Simulation summary

| Formula | Space group | System | Functional | Remark | Result | observed |
|---|---|---|---|---|---|---|
| Co3NiGa4 | P4/mmm | - | r²SCAN+SOC | - | m_orb(Ni) for M ∥ b 0.006 μ_B | - |
| KCuZrSe3 | Cmcm | Sm on Cu's site | DD-RSH-CAM | further charges may be stable; 4f levels left out | (2+/1+) charge transition level above the VBM 1.24 eV; (2+/1+) charge transition level below the CBM 0.02 eV | - |
| Ca4BiSbS | I4mm | - | HSE06+SOC | - | undoped electrical conductivity over relaxation time along the a axis at 600 K 0.00013 ×10¹⁸ per Ω m s; undoped electrical conductivity over relaxation time along the a axis at 900 K 0.0076 ×10¹⁸ per Ω m s; σ_c/τ (undoped, 600 K) 0.00011 ×10¹⁸ per Ω m s; σ_c/τ (undoped, 900 K) 0.0055 ×10¹⁸ per Ω m s | - |
| Au(111)/SiO₂(111) (α-cristobalite type) | - | - | r²SCAN+rVV10 with HSE06 band edges | - | Schottky barrier to the conduction band 3.18 eV | Au on SiO2 (amorphous): Schottky barrier for electrons = 4.1 eV (film, metal Fermi level to SiO2 conduction band edge) |
| SrIrZn₂Ga | P4/mmm | 193Ir Mössbauer spectrum | r2SCAN | - | iridium quadrupole splitting Δ -0.15 mm/s | - |
| Y₂Ni₃AuSn₄ | P4̄m2 | 197Au Mössbauer spectrum | r2SCAN | - | gold quadrupole splitting Δ -0.39 mm/s; electric field gradient V_zz at Au -3.67 ×10²¹ V/m²; η of the EFG at Au 0.00 | - |
| NaAuGa3 | I4mm | - | r2SCAN | - | electric field gradient V_zz at Au -19.4 ×10²¹ V/m²; η of the EFG at Au 0.00 | - |
| film of InAs(100) [F4̄3m] on ZnSnSb₂(100) [I4̄2d], coincidence cell 3 | - | - | HSE06 | not checked against measurements | valence band offset ΔE_v (positive if lower in ZnSnSb₂) -0.60 eV; conduction band offset ΔE_c (positive if lower in ZnSnSb₂) -0.67 eV | - |
| ordered Zr₀.₅Ti₀.₅O₂ | P2/c | H interstitial (Hᵢ) | DD-RSH-CAM | - | (1+/0) charge transition level below the CBM 1.25 eV; (0/1−) charge transition level below the CBM 0.54 eV | - |
| Y2CrFe | R3m | - | r²SCAN+SOC | - | MCA constant 0.18 MJ/m³; magnetic anisotropy energy (MAE) 0.056 meV per magnetic atom | - |
| BaMg(CO₃)₂ | R3̄c | Tb on the Ba site (Tb_Ba) | r²SCAN with HSE06 band edges | further charges may be stable; 4f levels left out | (1+/1−) charge transition level above the VBM 4.71 eV; (1+/1−) charge transition level below the CBM 1.57 eV; (1−/2−) charge transition level below the CBM 0.77 eV | - |
| Y₅Te₂ | C2/c | - | r²SCAN+rVV10 | - | unscreened plasma frequency 1.38 eV; RMS Fermi velocity 1.75 ×10⁵ m/s; electrical resistivity times electron MFP 48.1 ×10⁻¹⁶ Ω m²; min. plasma freq. 1.15 eV; maximum plasma energy ħω_p 1.56 eV; resistivity–mean free path product along the best axis 38.2 ×10⁻¹⁶ Ω m² | - |
| Na₂IrCuH₆ | P3̄m1 | - | r2SCAN | - | electric field gradient V_zz at Ir 2.73 ×10²¹ V/m²; η of the EFG at Ir 0.00 | - |
| Y(SeO₃)₂ | P2₁/c | - | r²SCAN shifted to the HSE06 gap | - | index of refraction n for 589 nm light 1.33 | - |
| PdAuBi4 | I4/mcm | 197Au Mössbauer spectrum | r²SCAN+rVV10 | - | gold quadrupole splitting Δ -0.29 mm/s; electric field gradient V_zz at Au -2.76 ×10²¹ V/m²; η of the EFG at Au 0.00 | - |
| a-Ti₀.₉Ga₀.₁O₁.₉₅ on GaN | - | - | r²SCAN with hybrid band edges | a learned potential made the glass; this method failed a lab check: barrier for electrons | conduction-band offset ΔE_c (Ti₀.₉Ga₀.₁O₁.₉₅ relative to GaN) 0.654 eV | - |
| PbSbSe₂F | P4/nmm | - | r²SCAN+rVV10 shifted to the HSE06 gap | - | index of refraction n for 589 nm light 2.59 | - |
| monoclinic ZrO₂ | - | Ta on the Zr site adjacent to an O monovacancy (Ta_Zr–V_O) | HSE06 | - | pairing energy for (Ta_Zr-V_O)′′′ from Ta_Zr× + V_O′ + 2 e⁻ (positive if bound) 0.82 eV | - |
| HfCrGa5 | P4/mmm | - | r²SCAN+SOC | - | MCA constant -0.57 MJ/m³; magnetic anisotropy energy (MAE) -0.42 meV per magnetic atom | - |
| Y3Al2Si2 | Immm | - | r2SCAN | - | distance to the convex hull 32 meV/atom; crystal binding energy relative to isolated atoms 4.86 eV atom⁻¹; total DOS at the Fermi energy 0.34 per eV per atom; band-structure Sommerfeld coefficient γ_band 5.67 mJ/(mol K²) | - |
| Co₇Ni₂Ir | C2/m | - | r²SCAN+SOC | - | m_orb(Ni) for M ∥ [304] 0.046 μ_B; m_orb(Ir) for M ∥ [304] 0.085 μ_B; local orbital moment on Ni with [−0.28 0 1] as the spin quantisation axis 0.044 μ_B; local orbital moment on Ir with [−0.28 0 1] as the spin quantisation axis 0.087 μ_B | - |
| MgMnInS4 | Imma | - | r2SCAN | elastically unstable | second-order elastic constant C66 -18.6 GPa | - |
| SrIrGa₅ | P4/mmm | - | r2SCAN | - | electric field gradient V_zz at Ir 2.32 ×10²¹ V/m²; η of the EFG at Ir 0.00; magnitude of C_Q(Ir) 45.8 MHz; highest nuclear quadrupole resonance frequency of iridium 22.9 MHz | - |
| CsRbAuF₆ | Cm | 197Au Mössbauer spectrum | r2SCAN | - | gold quadrupole splitting Δ -2.76 mm/s; electric field gradient V_zz at Au -26.0 ×10²¹ V/m²; η of the EFG at Au 0.07 | - |
| Ca₃Rh₂Au | P4/mmm | 197Au Mössbauer spectrum | r2SCAN | - | gold quadrupole splitting Δ -0.71 mm/s; electric field gradient V_zz at Au -6.67 ×10²¹ V/m²; η of the EFG at Au 0.00 | - |
| film of PbSe(100) [Fm3̄m] on Ar(111) [Fm3̄m] | - | - | r²SCAN+rVV10 with HSE06 band edges | this method missed its lab check | conduction band offset ΔE_c (positive if lower in Ar) -3.76 eV | - |
| Tm₆UO₁₂ | R3̄ | Tm-on-U antisite defect (Tm_U), Δμ at the growth limit of lowest defect ΔH_f | r²SCAN with HSE06 band edges | - | defect formation enthalpy with the Fermi energy at midgap 2.84 eV | - |
| Sr3WO6 | Cc | holes | r²SCAN+SOC | The holes are so heavy that they may hop rather than move in bands, which the calculation assumes | maximum power factor divided by relaxation time at 900 K 1.6 ×10¹⁰ W/(m K² s) | - |
| Ba2GaNbO6 | Fm-3m | Nb on Ga's site, in the growth that favours it most | r²SCAN with HSE06 band edges | further charges may be stable | defect formation energy of the +2 charge state for E_F at the valence band edge -6.58 eV; defect formation energy of the +1 charge state for E_F at the valence band edge -2.70 eV; defect formation energy of the 0 charge state for E_F at the valence band edge 1.25 eV; defect formation energy of the -1 charge state for E_F at the valence band edge 5.25 eV | - |
| inverse spinel Zn₂SnO₄ | Imma | Zn self-interstitial (Znᵢ), Δμ at the growth limit of lowest defect ΔH_f | r²SCAN with HSE06 band edges | further charges may be stable | defect formation enthalpy with the Fermi energy at midgap -0.23 eV | - |
| ordered CuIn₀.₅Al₀.₅Se₀.₅S₁.₅ | P1 | - | GW (G₀W₀@r²SCAN) | - | computed band gap 1.87 eV | - |
| CrPt₅Sb | P4/mmm | - | r²SCAN+SOC | - | MCA constant 13.3 MJ/m³; magnetic anisotropy energy (MAE) 9.8 meV per magnetic atom; magnetocrystalline anisotropy field μ₀H_A 100 T; magnetic hardness parameter κ 12.24; theoretical (BH)_max 22 kJ/m³ | - |